Calculations on the HfSi2O6(010) surface (C2/c, #15) with DFT-r2SCAN (remark: perhaps lowered by a distortion) yield a surface energy per unit area of 1.6 J m-2.